First-principles data

r2SCAN gives a neutral Ga vacancy (site 2 of 3) in Ba2ZnGa4Ge3 (P-4m2) (30-atom cell) an average outward relaxation of the first-neighbor shell around the defect of 0.120 Å and a maximum atomic displacement in the host lattice of 0.141 Å.

PBEsol predicts that a neutral O vacancy (site 1 of 4) in Cu2NiSiO5 (C2/m) (36-atom cell) (remark: doubtful: the moment doesn't fit the electron count, so bands are partly filled on this k-mesh) has a density of electronic states g(E) within roughly 0.4 eV on either side of the Fermi level of 0.359 states/eV per atom, a spin polarization near E$_F$ of -9.81 %, a total spin magnetic moment of the cell of 9.761 μ_B and a maximum site-projected spin moment of 1.552 μ_B.

r2SCAN predicts that a Mn-on-Cu substitution (site 2 of 2) in Y$_2$Cu$_2$Te (P$\bar{6}$m2, #187) (dopant: Mn, 5.56%) has a density of electronic states g(E) within roughly 0.4 eV on either side of the Fermi level of 0.591 states/eV per atom, a spin polarization near E$_F$ of -9.35 % and a maximum site-projected spin moment of 3.560 μ_B.

PET-OMat-S+D3(BJ) (machine-learned potential) gives ordered Ag$_2$HgGeTe$_{0.5}$S$_{1.5}$Se$_2$ (P1, #1) an atomic volume of 25.3 A^3/atom.

optPBE-vdW predicts that a Ni-on-Co substitution in NbIrCo$_2$ (P4/mmm, #123) (1 out of 16) has a density of electronic states g(E) within roughly 0.4 eV on either side of the Fermi level of 0.864 states/eV per atom.

LDA predicts that the (11$\bar{2}$0) SrHfP$_2$ surface (R3m, #160) (film 7.6 angstroms in thickness) has an EA of 3.21 eV.

HSE06 gives the (100) ScNb$_2$Si$_2$ surface (P4/mbm, #127) (film 10.3 angstroms in thickness) a WF of 3.80 eV.

r2SCAN predicts that Y5Pd4Ga (P4/mmm) has an atomic volume of 21.7 A^3/atom.

PBEsol+D3 predicts that the (100) LiSrBi surface (P4/nmm, #129) (film 12.0 angstroms in thickness) has an EA of 3.20 eV.

N12 gives a Bi-on-Mn substitution in CsCl-type MnPd (1 out of 16) a density of electronic states g(E) within roughly 0.4 eV on either side of the Fermi level of 0.717 states/eV per atom, a spin polarization near E$_F$ of 0.28 %, a total spin magnetic moment of the cell of 3.529 μ_B and a maximum site-projected spin moment of 3.707 μ_B.

PBEsol+DMFT predicts that Ti$_5$Al$_2$C$_3$ MAX phase has a largest persistent d-electron local moment in the paramagnet of 0.064 μ_B and a maximum equal-time d-shell moment of 1.556 μ_B.

MS0 predicts that Cs$_2$MnI$_6$ (Fm$\bar{3}$m, #225) has an atomic volume of 43.8 A^3/atom.

HSE06 predicts that Li$_3$Tl$_2$Br$_5$ (C2/m, #12) has a calculated energy gap of 4.00 eV.

LDA gives Sb substituting for Sn in Al2SnO5 (Cmcm) (1 in 6) (remark: doubtful: the moment doesn't fit the electron count, so bands are partly filled on this k-mesh) a total spin magnetic moment of the cell of 0.889 μ_B and a maximum site-projected spin moment of 0.433 μ_B.

PBEsol predicts that Cd6Hg4Zn2SbSe11 (Cm) (remark: doubtful: the moment doesn't fit the electron count, so bands are partly filled on this k-mesh) has a maximum site-projected spin moment of 0.146 μ_B.

r2SCAN gives FeCo$_2$Al$_8$ (Immm, #71) (remark: not the ground state) a calculated energy gap of 0.00 eV.